Calculations on the wet-etch step in which aqueous HF₂⁻ and NH₄⁺ together break the Si-O bond of the SiO₂ model Si(OH)₂F-OSiH₃ (3 additional explicit water molecules, 1 M preassociated etchant, associative pathway) with B3LYP-D4/C-PCM (remark: this method missed its lab check) yield a Gibbs free energy rise ΔG (25 °C, between the two barrier-defining points of ωB97M-V) of 47.8 kJ mol⁻¹.

With RPA on r²SCAN's orbitals, we obtain for an extra Al atom in amorphous Na2Si2O5 (charge +3, mean over cells) (remark: not checked against measurements; a learned potential made the glass; a lower path may be missing; from 1 of 2 cells) a change from r2SCAN in the barrier to migrate 10 Å from the lowest site of -0.02 eV.

Calculations on the aqueous cleavage of the Si-N bond of SiCl(OH)2-NHSiH3 (a cluster model of nitride with leftover Cl) by acid hydrolysis with H3O⁺ (3 added explicit waters, c(etchant) = 1 mol/L, along the associative path) with PBE0-D3(BJ)/SMD//B3LYP-D4 (remark: this method missed its lab check) yield a Gibbs free energy of the product complex relative to the separated reactants at 25 °C of -26.5 kJ mol⁻¹.

Calculations on a Zn atom (bonded to 4 O; 2.53 Å from the defect) at interstitial H (charge -1; as a hydroxyl; nearest metals Zn at 2.3 Å, Zn at 2.5 Å, Zn at 2.6 Å, In at 2.7 Å and Zn at 3.0 Å) in indium zinc oxide (amorphous, 1 In per 3 Zn) with r²SCAN (remark: not checked against measurements; a learned potential made the glass; it may ionize in a larger cell; metals trap two of the electrons, and in HSE06 such forms are almost never as stable as charge +1; without the cell's charged background, about 0.2 eV higher per unit of positive charge; with the core hole its sign may differ) yield a Zn 1s binding energy shift without final-state effects, relative to the Zn average in the defect-free film of 0.28 eV and an initial-state Zn 1s core-level binding energy shift relative to the same atom in the defect-free structure of -0.05 eV.

With r²SCAN, we obtain for an O atom (bonded to 3 Ga; 2.65 Å from the defect) at interstitial H (charge +1; as a hydroxyl; nearest metals Ga at 2.3 Å, Ga at 2.3 Å, Ga at 2.5 Å, Ga at 2.9 Å and In at 3.2 Å) in indium gallium oxide (amorphous, 1 In per 1 Ga) (remark: such values missed their lab check; a learned potential made the glass) a ¹⁷O quadrupole coupling constant (C_Q) of 5.57 MHz and an EFG asymmetry parameter η of 0.24.

Calculations on the aqueous oxidation of the Ge-H bond of Ge(SiH3)3-H (a cluster model of SiGe) by peracetic acid (3 further explicit waters, etchant at 1 mol/L, one-step oxidation) with ωB97M-V/SMD//B3LYP-D4 (remark: this method missed its lab check; probably too high, as this functional overestimates saddles with a long O-O bond) yield an electronic energy of the transition state relative to the separated reactants (Ge-O forms, H-O forms, Ge-H breaks and O-O breaks) of 79.7 kJ/mol.

With ωB97M-V/SMD//B3LYP-D4, we obtain for the aqueous cleavage of the Si-N bond of SiF3-NHSiH3 (a cluster model of silicon nitride) by F⁻ with NH4⁺ (3 further explicit waters, etchant at 1 mol/L, its parts already together, associative path) (remark: this method missed its lab check) a G_rel of the reactant complex (RC) at 25 °C, with the infinitely separated reactants set to zero of 17.5 kJ mol⁻¹, an activation free energy from the separated reactants to the first transition state (Si–F bond formation) at 25 °C of 18.1 kJ mol⁻¹, a Gibbs energy change from the separated reactants to the first intermediate (adduct) at 25 °C of -34.1 kJ mol⁻¹, a Gibbs energy ΔG of the 2nd intermediate (addition complex) relative to the infinitely separated reactants at 25 °C of 2.0 kJ mol⁻¹, a relative Gibbs energy of the third transition state (hydrogen transfer, 25 °C, separated reactants = 0) of 3.2 kJ mol⁻¹ and a ΔG(INT3, adduct) vs. separated reactants at 25 °C of -30.0 kJ mol⁻¹.

Calculations on an isolated neutral Ir–Pt atom pair (spin-polarized (unrestricted), lowest state found) with scalar-relativistic r²SCAN yield an expectation value of the S² operator with the atoms 1 Å apart of 3.76, an expectation value of the S² operator with the atoms 1.1 Å apart of 3.76, an expectation value of the S² operator with the atoms 1.2 Å apart of 0.76, an expectation value of the S² operator with the atoms 1.3 Å apart of 0.76, an expectation value of the S² operator with the atoms 1.4 Å apart of 0.76 and an expectation value of the S² operator with the atoms 1.5 Å apart of 0.76.

Calculations on perovskite yttrium scandate with HSE06 on r²SCAN+rVV10 geometries yield a theoretical energy gap of 6.36 eV. Measurements on YScO3 (amorphous) find a band gap of 6.0 eV (film).

With r²SCAN, we obtain for an O atom (bonded to 1 In, 1 Ga and 2 Zn; 3.45 Å from the defect) at an O vacancy (charge 0; the missing O was bonded to 1 In, 1 Ga and 2 Zn; nearest metals Zn at 1.5 Å, Ga at 2.0 Å, Zn at 2.3 Å, In at 2.9 Å and Ga at 3.3 Å) in amorphous InGaZnO₄ (a-InGaZnO₄) (remark: such values missed their lab check; a learned potential made the glass) a ¹⁷O quadrupole coupling constant (C_Q) of -1.27 MHz and an EFG asymmetry parameter η of 0.61.

Calculations on the In impurity on the (111) surface of copper [Fm-3m] (In substituting for a surface-layer Cu atom at the foot of the close-packed B-type step (triangular microfacet) on unreconstructed vicinal (332), terrace width 11.7 Å, one In per 7.6 Å of step) with PBEsol yield a z − z(unrelaxed step edge) of -1.83 Å, a lateral offset from the unrelaxed step edge toward the lower terrace of 0.91 Å and a d_min(In-Cu) of 2.55 Å.

Calculations on an O atom (bonded to 4 In at 2.12 to 2.28 Å) in indium gallium oxide (amorphous, 3 In per 1 Ga) (quenched sample no. 3, free of defects) with r²SCAN (remark: such values missed their lab check; a learned potential made the glass) yield a ¹⁷O quadrupole coupling constant (C_Q) of -1.97 MHz and an EFG asymmetry parameter η of 0.81.

Calculations on the reaction F* + H* → HF(g) (recombinative desorption) at neighbouring atoms of two dimers in one row (Ge-F and Ge-H) on otherwise uncovered silicon (001) surface with 2×1 periodicity (2.36 nm² supercell) with transition-state theory on RPBE//r²SCAN+rVV10 (remark: r2SCAN+rVV10 missed its lab check on barriers; a state with two lone dangling bonds may have a lower, spin-polarized form) yield a base-10 logarithm of the barrier-crossing rate constant in s⁻¹ at 400 °C of 3.9, a base-10 logarithm of the barrier-crossing rate constant in s⁻¹ at 600 °C of 6.0, a base-10 logarithm of the barrier-crossing rate constant in s⁻¹ at 800 °C of 7.4 and a base-10 logarithm of the barrier-crossing rate constant in s⁻¹ at 1000 °C of 8.3.

Calculations on a surface O atom (bonded to 2 Mo, and to Si of the adsorbate; 0.5 Å above the adsorbate-free surface's top heavy atom) beside reacted Si(OEt)4 (split into C6H15O3Si (on Mo and O) and C2H5O (on Mo)) on 0.5 ML O(3-fold hollow)/Mo(110)-(2×1) (θ = 0.89 nm⁻²) with PBEsol ΔSCF on r²SCAN+rVV10 geometries (remark: its lab check passed, but had no case like this; other products may be lower) yield a BE(O 1s) relative to the Fermi edge with single-line experimental calibration of 531.40 eV.

Calculations on an O atom (bonded to 1 In, 1 Ga and 1 Zn; 2.83 Å from the defect) at an O vacancy (charge 0; the missing O was bonded to 1 Ga and 2 Zn; nearest metals Zn at 1.6 Å, Ga at 1.6 Å, Zn at 2.2 Å, Zn at 2.6 Å and Ga at 3.3 Å) in amorphous In-Ga-Zn-O (In:Ga:Zn = 1:3:6) with r²SCAN (remark: not checked against measurements; a learned potential made the glass; with the core hole its sign may differ) yield an O 1s binding energy shift without final-state effects, relative to the O average in the defect-free film of -0.33 eV and an initial-state O 1s core-level binding energy shift relative to the same atom in the defect-free structure of 0.10 eV.

With transition-state theory on r²SCAN+rVV10, we obtain for the reaction HCOOH → CHO2* + H* (by C-H scission) on clean (110) surface of tungsten (1.13 nm² periodic slab, gas held at 10 Pa) (remark: this method missed its lab check on sticking probabilities) a base-10 logarithm of the per-site net rate in s⁻¹ at 150 °C, assuming no competing reactions of 4.6, a base-10 logarithm of the per-site net rate in s⁻¹ at 250 °C, assuming no competing reactions of 4.5, a base-10 logarithm of the per-site net rate in s⁻¹ at 350 °C, assuming no competing reactions of 4.5 and a base-10 logarithm of the per-site net rate in s⁻¹ at 450 °C, assuming no competing reactions of 4.5.

With CCSD(T)//PBE0-D3(BJ), we obtain for the gas-phase reaction In(OMe)3 + H2S → In(OMe)2(SH) + MeOH (remark: not checked against measurements) a molar enthalpy of reaction, Δ_rH_m, at 298 K of -67.8 kJ mol⁻¹.

With rev-vdW-DF2 on r²SCAN+rVV10 geometries, we obtain for one NH3 molecule in organosilicate glass (SiCOH) with 25% of its bridges as Si-CH₂-Si (Si₃₂C₁₆O₄₈H₃₂ model) (single-cell bottleneck in a ring containing 9 silicon, 3 carbon and 6 oxygen atoms, center-to-nearest-atom distance 2.07 Å in the pristine glass, closest approach 1.94 Å between H and O) (remark: not checked against measurements; the glass is a bond-switching model) an activation energy of permeability (peak of the lowest-barrier path across the glass, gas-phase reference) of 0.45 eV and an overall diffusion barrier along the optimal minimum-energy path (MEP) through the glass, referenced to the lowest-energy site of 0.91 eV.

Calculations on S replacing O in bixbyite indium oxide (μ_tot(q = +1) = 1 μB, μ_tot(q = 0) = 0 μB) with HSE06 (remark: one charge is never the lowest (negative U); such barriers missed their lab check, and real ones can be far lower) yield a classical electron trapping barrier from configuration-coordinate potential energy curves, defect charge +1 before capture of 0.01 eV and an Eb (Marcus), electron capture, q = +1 of 0.06 eV.

With RPBE//rev-vdW-DF2, we obtain for the reaction Cu(dmap)2* → Cu(CH3N(CH3)CH2C(CH3)O)(dmap)* + H* on Al-terminated θ-CuAl2(001) precovered with 1.6 dmap per nm² (1.83 nm² cell, dmap: 1-dimethylamino-2-propoxide) (remark: the layer rearranges into a higher form than its reference, and a lower one may exist) an activation energy from the adsorbed reactant of 1.31 eV and a transition-state level on the energy profile, with the gas-phase reactant as zero of 0.28 eV.

Calculations on the etch step (*N)3Si(NH2) + HF(g) + NH3(g) → (*N)3SiF + NH3(g) + NH3(g) (HF replacing NH2, with NH3 as the proton's relay) on NH₂/NH-terminated a-Si₃N₄ (4.3 NH₂ nm⁻², 4.3 NH nm⁻²) (at the silicon atom originally bound to nitrogen at 1.72, 1.75, 1.77 and 1.77 Å, with the 1.72 Å bond being cleaved, 1.16 nm² slab model) with r²SCAN+rVV10 (remark: one patch of a glass that a learned potential made; one site of one small amorphous model; the surface is metastable, as it has a lower form) yield a vacuum-aligned HOMO level of the starting slab of -4.52 eV and an E_LUMO − E_vac of the slab before reaction of -0.78 eV.

Calculations on an ordered monolayer of the amine C12H27N (R-NH2 → RNH2*, R = dodecyl) on pristine (0001) facet of Co (3.81 molecules/nm², 1 per cell) with rev-vdW-DF2 (remark: not checked against measurements; uncertain by about 0.2 μB) yield a Δμ_spin of the ferromagnetic slab (coated − uncoated) of -0.2 μB per molecule.

With r²SCAN ΔSCF, we obtain for a Zn atom (neighbours O at 1.94, 1.98 and 2.12 Å; H at 1.66 Å; nearest metal Zn at 2.89 Å; 1.66 Å from the defect) at an O vacancy holding one H (charge +1; as H on metal; the missing O was bonded to 1 Ga and 2 Zn; nearest metals Zn at 1.7 Å, Zn at 1.8 Å, Ga at 2.6 Å, Zn at 3.1 Å and Ga at 3.2 Å) in amorphous In-Ga-Zn oxide (In:Ga:Zn = 1:1:2) (remark: not checked against measurements; a learned potential made the glass; without the cell's charged background, about 0.2 eV higher per unit of positive charge) a XPS chemical shift ΔEb of the Zn 2p level relative to its mean in the defect-free film of 0.19 eV.

With PBEsol, we obtain for Pca2_1 HfO₂:(La,Sc) with 6.25% La and 6.25% Sc on the cation sublattice and 3.12% charge-compensating V_O on the O sublattice (0 GPa, Hf₂₈La₂Sc₂O₆₂ quasirandom supercell, single configuration) (remark: not checked against measurements) a ⟨ε∞⟩ of 5.10.

Calculations on LaPt [Cmcm] with PBEsol + Boltzmann transport (remark: the same calculation in r2SCAN missed its lab check) yield an electron mean free path λ along a at 295 K, from the ρλ product and the phonon-limited resistivity of 6.91 nm, an electron mean free path in the b direction at 295 K, as the ρλ product over the electron-phonon resistivity of 7.12 nm, a c-axis electron mean free path at 295 K, ρλ/ρph of 7.16 nm, a λe along a (current-weighted, T = 295 K) of 7.54 nm, a current-weighted average electronic mean free path in the b direction at 295 K of 7.64 nm and an electron mean free path along [001], weighted by contribution to the current, at 295 K of 7.43 nm.

With a collision-limit estimate on ωB97M(2)//PBE0-D3(BJ), we obtain for the gas-phase reaction WF5(OEt) → WF5 + OEt (remark: not checked against measurements) a log10 of the upper-bound first-order rate constant (s⁻¹) in the high-pressure limit at 200 °C of -22.5, a log10 of the upper-bound first-order rate constant (s⁻¹) in the high-pressure limit at 300 °C of -15.0 and a log10 of the upper-bound first-order rate constant (s⁻¹) in the high-pressure limit at 400 °C of -9.8.

Calculations on the gas-phase reaction Si2H6 + NH3 → SiH3(NH2) + SiH4 with PBE0-D3(BJ) (remark: not checked against measurements; the barrier from the reactants' complex may be much higher) yield a ΔH^‡ at 298 K for one step, referenced to isolated reactants of 147.2 kJ mol⁻¹ and an entropy of the transition state relative to the separated reactants at 298 K and 1 bar, single step of -126 J/(mol K).

Calculations on the reaction Hf(NMe2)4 → Hf(NMe2)3* + NMe2* (Hf(NMe2)4 = tetrakis(dimethylamido)hafnium) on bare WC(0001), ending in W (surface cell area 0.88 nm²) with r²SCAN+rVV10 (remark: this method missed its lab check on barriers; crowded by its periodic images) yield a reaction barrier from the adsorbed state of 0.94 eV and an ETS − E(separated reactants) of -3.04 eV.

With transition-state theory on r²SCAN+rVV10, we obtain for the reaction Hf(OtBu)4 → Hf(OtBu)3* + OtBu* (Hf(OtBu)4 = tetrakis(tert-butoxo)hafnium) at a full inhibitor layer of butanal (bound by butanal → C4H7O* + ½ H2; 3.8 per nm²), less one molecule per cell, on clean (0001) surface of ruthenium (1.57 nm² periodic slab, gas held at 10 Pa) (remark: not checked against measurements; an unconfirmed saddle; the inhibitors move aside, over an unknown barrier; the product can fall back, so it assumes a further step that takes 1 s; with estimated vibrations) a base-10 logarithm of the per-site net rate in s⁻¹ at 150 °C, assuming no competing reactions of -15.3, a base-10 logarithm of the per-site net rate in s⁻¹ at 250 °C, assuming no competing reactions of -13.5 and a base-10 logarithm of the per-site net rate in s⁻¹ at 350 °C, assuming no competing reactions of -13.7.

With transition-state theory on HSE06-D3(BJ)//r²SCAN+rVV10, we obtain for the reaction [C4H12NSi]* + Ru(PhEt)(Et-chd) → [C4H12NSi]Ru(PhEt)* + Et-chd (Ru(PhEt)(Et-chd) = (1-ethyl-1,4-cyclohexadiene)(ethylbenzene)ruthenium) at a full inhibitor layer of bis(dimethylamino)dimethylsilane (bound by SiMe2(NMe2)2 + H* → SiC4H12N* + C2H7N; 0.7 per nm²) on SiOCH model surface of methylated a-SiO₂ (2.8 Si-CH₃/nm², 1.4 OH/nm²) (1.45 nm² periodic slab, gas held at 10 Pa) (remark: not checked against measurements; from a constrained structure, not a true saddle; one patch of a glass that a learned potential made; other bonds change too; the slab may have a lower form; with estimated vibrations) a base-10 logarithm of the per-site net rate in s⁻¹ at 150 °C, assuming no competing reactions of -28.8, a base-10 logarithm of the per-site net rate in s⁻¹ at 250 °C, assuming no competing reactions of -23.8 and a base-10 logarithm of the per-site net rate in s⁻¹ at 350 °C, assuming no competing reactions of -20.4.

With RPBE//rev-vdW-DF2, we obtain for the reaction cyclo[CH(SiCl₃)CHCHCHCH]* → (Cp)* + SiCl₃* on Si-terminated Mo₃Si(110) a transition-state level on the energy profile, with the gas-phase reactant as zero of 1.36 eV.

With ωB97M-V/C-PCM//B3LYP-D4 with no outer waters and a literature proton hydration energy, we obtain for the aqueous half-reaction [RuF3(OH)(H2O)2] + e⁻ ⇌ [RuF3(OH)(H2O)2]⁻ (remark: the same calculation in ωB97M-V/SMD missed its lab check) a standard half-cell reduction potential versus SHE of 0.67 V.